Simulation summary

Calculations on the 119Sn Mössbauer resonance in Sn$_{6}$Ti$_{10}$Sb (P$\bar{3}$1m) with r²SCAN yield an isomer shift at Sn nuclei (CaSnO$_{3}$ or SnO$_{2}$ standard) of 1.69 mm/s, a Sn quadrupole splitting of -0.92 mm/s, an EFG V$_{zz}$ (Sn) of 10.4 ×10²¹ V/m² and an electric field gradient asymmetry η at the tin nucleus of 0.65.
Calculations on MnMg$_{5}$Cl$_{12}$ (C2/m) with r²SCAN+U+rVV10 shifted to the HSE06 gap yield a threshold energy for direct absorption of 1 per micrometer of 6.41 eV, a calculated absorption onset relative to the band gap of 0.83 eV, a threshold energy for direct absorption of 10 per micrometer of 7.28 eV, a direct contribution to the absorption coefficient at 589 nm of 0.00 per μm and a limiting efficiency of a 0.5-micrometre-thick solar cell based on the direct absorption spectrum of 0.0 %.